Simulation summary

Pd₄YBa (#216)
functional: PBEsol
atomic volume: 19.3 Å³ per atom

Sr4Sn3Si (Pmm2)
functional: PBEsol
atomic volume: 32.0 Å³ per atom